Computed values

At the PBEsol+DMFT at 600 K level, tetragonal CoZn3Ca8Si8O28 (P-4) shows a relative spectral weight of the magnetic ions at the poorer edge of that gap of 5 %.
According to PBEsol+DMFT at 600 K, perovskite TiFeO3 (Pnma) has a relative spectral weight of the magnetic ions at the poorer edge of that gap of 10 %.
According to PBEsol+DMFT at 600 K, orthorhombic Ru2Ba2O7 (Ima2) has a relative spectral weight of the magnetic ions at the poorer edge of that gap of 0.00 %.
At the PBEsol+DMFT at 600 K level, monoclinic Fe7Si4O16 (P2_1/c) shows a relative spectral weight of the magnetic ions at the poorer edge of that gap of 0.00 %.
At the PBEsol+DMFT at 600 K level, monoclinic Mn3Ni2O8 (C2/m) shows a relative spectral weight of the magnetic ions at the poorer edge of that gap of 39 %.
According to PBEsol+DMFT at 600 K, cubic V2Dy2O7 (Fd-3m) (remark: 4f levels left out) has a relative spectral weight of the magnetic ions at the poorer edge of that gap of 84 %.